Calculated properties

gold iridium sulfide (AuIr₅S₈) (F-43m) by DFT-r2SCAN → ε″ (interband, 0.5 eV) 24, ε″ (interband, 0.75 eV) 37, ε″ (interband, 1 eV) 24, ε″ (interband, 1.25 eV) 10, ε″ (interband, 1.5 eV) 6.6, ε″ (interband, 2 eV) 11
yttrium iron cobalt boride (YFeCoB₂) (I-4m2) by DFT-r2SCAN → ε″ (interband, 0.5 eV) 90, ε″ (interband, 0.75 eV) 31, ε″ (interband, 1 eV) 19, ε″ (interband, 1.25 eV) 20, ε″ (interband, 1.5 eV) 20, ε″ (interband, 2 eV) 14